Computed values

We ran HSE06 on PbCdF4 (P4/mmm) (at 15 GPa) and found that its average volume per atom is 13.5 Å³/atom.

We ran r2SCAN on Ag2AuNi (P4/mmm, No. 123) (at 4.5 GPa) and found that its volume change is -2.996 %.

When Hf3Se3Te5Zr (P3m1, No. 156) (at 2 GPa) is calculated with rev-vdW-DF2, the electronic density of states near the Fermi level (within about 0.4 eV) is 0.287 states/eV per atom.

When FeMnPd2 (I4/mmm, No. 139) (on the lattice of TiFePd2) is calculated with r2SCAN, the electronic density of states near the Fermi level (within about 0.2 eV) is 0.783 states/eV per atom, the mean Fermi velocity ⟨vF⟩ is 3.417 10⁵ m/s, the spin polarisation of the electronic states near the Fermi level is -64.23 %, the shear modulus (VRH average) is 42.96 GPa, the VRH Young's modulus is 117.7 GPa and the C11 is 179.7 GPa.

We ran HSE06 on CdGeMg2O4 (Cm, No. 8) and found that its theoretical direct gap Eg,dir is 1.947 eV.

We ran r2SCAN on BiNiPdSbSr (P4/nmm, No. 129) and found that its formation enthalpy is -0.62 eV atom⁻¹.

We ran r2SCAN on Ni2PdPt2Ru (I-4m2, No. 119) and found that its electronic density of states near the Fermi level (within about 0.4 eV) is 1.203 states/eV per atom, its spin polarisation of the electronic states near the Fermi level is -30.67 % and its maximum local spin moment is 0.787 μB.

When TlGaSSe (P3m1) (+0.75% uniaxial strain along [1-100]) is calculated with HSE06+D3, the mean transverse normal strain is -0.266 %.

We ran r2SCAN on PtRu8 (I4/mmm) and found that its ρ_calc is 13.44 g/cc, its average distance from each atom to its closest neighbor is 2.643 Å, its cell parameter a is 8.073 Å, its c is 3.805 Å and its average of the 12 shortest interatomic distances from the Ru site is 2.688 Å.

We ran r2SCAN on CdMg3P3Rb (Pmm2, No. 25) (remark: without LO-TO splitting) and found that its highest optical phonon frequency at Γ is 363 cm^-1.

We ran r2SCAN on Ca2Ga2O5 (Ima2, No. 46) (+1.2% uniaxial strain along [010]) and found that its cell parameter a is 14.53 Å, its b lattice parameter is 5.656 Å, its c is 5.359 Å, its ρ_calc is 4.519 g/cc, its average distance from each atom to its closest neighbor is 1.983 Å and its shortest Ga nearest-neighbour distance is 1.826 Å.

We ran PBEsol on IrLa2NiRu2 (C2/m, No. 12) and found that its electronic density of states near the Fermi level (within about 0.2 eV) is 0.837 states/eV per atom.

When AlIr7 (Fm-3m, No. 225) is calculated with M06-SX, the theoretical bandgap energy is 0.00 eV.

When Nb7Ru (Im-3m) (+3% uniaxial strain along [001]) is calculated with HISS, the average volume per atom is 17.3 Å³/atom.

We ran PBEsol on Ba5Cd5Zn (Amm2, No. 38) (+2% biaxial strain in the (001) plane) and found that its electronic density of states near the Fermi level (within about 0.4 eV) is 0.877 states/eV per atom, its strain energy is 3.174 meV atom⁻¹ and its average in-plane stress (tensile positive) is 0.792 GPa.

We ran CAM-B3LYP on PbSSeSn (Pmm2, No. 25) and found that its theoretical bandgap energy is 3.05 eV.

When FeSc2V3 (P6_3/mmc, No. 194) (on the lattice of Sc2Mn3Fe) is calculated with r2SCAN, the electronic density of states near the Fermi level (within about 0.4 eV) is 1.415 states/eV per atom.

We ran vdW-DF3-opt2 on BaSiZn2 (P6_3/mmc, No. 194) and found that its electronic density of states near the Fermi level (within about 0.2 eV) is 0.597 states/eV per atom.

When paramontroseite vanadium dioxide (-0.8% biaxial strain in the (010) plane) is calculated with HSE06, the magnetic moment is 0.33 Bohr magnetons per atom.

When BaFeLaO6Sr (F-43m, No. 216) is calculated with MACE-MPA-0 (machine-learned potential) (remark: not the ground state), the average volume per atom is 14.9 Å³/atom.

When Cs4PtO4 (C2/m) (+3% biaxial strain in the (001) plane) is calculated with r2SCAN, the cell parameter a is 10.60 Å, the b lattice parameter is 6.915 Å, the c is 6.585 Å, the ρ_calc is 5.740 g/cc, the average distance from each atom to its closest neighbor is 2.402 Å and the shortest O nearest-neighbour distance is 1.952 Å.

We ran HSE06 on sodium bismuth sulfide (Cm, No. 8) and found that its formation enthalpy is -0.66 eV atom⁻¹.

When CoSc2Sn (P4/mmm, No. 123) is calculated with PBEsol, the electronic density of states near the Fermi level (within about 0.2 eV) is 0.601 states/eV per atom, the mean Fermi velocity ⟨vF⟩ is 4.017 10⁵ m/s, the spin polarisation of the electronic states near the Fermi level is -8.85 %, the spin-orbit-induced magnetic anisotropy energy (positive for an easy axis) is 0.001 meV atom⁻¹, the volumetric magnetocrystalline anisotropy Kmc (positive for easy axis, negative for easy plane) is 0.011 MJ/m³ and the orbital magnetic moment of the most magnetic element is 0.036 μB.

When FeGa (Pm-3m, No. 221) is calculated with rev-vdW-DF2, the compression modulus is 187 GPa.